First-principles data

[HSE06 on r²SCAN geometries] amorphous InGaZnO4 (cooled at 270 K/ps), O atom (bonded to 1 In, 1 Ga and 1 Zn; 2.78 Å from the defect) at an O vacancy (charge +2; the missing O was bonded to 2 In and 2 Zn; nearest metals In at 2.4 Å, Zn at 2.4 Å, In at 2.4 Å, Zn at 2.5 Å and Zn at 3.2 Å) (remark: such values missed their lab check; a learned potential made the glass): ¹⁷O quadrupole coupling constant (C_Q) = 5.44 MHz